Formula; Symmetry; Functional; Remark; Formation enthalpy [eV per atom]
Cu₅Ga; Cmmm; DFT-r2SCAN; -; -0.1
In3GaTeSe3; Pm; DFT-PBEsol; doubtful: it relaxed to a cell whose proportions differ from the given one's by over 8%; -0.4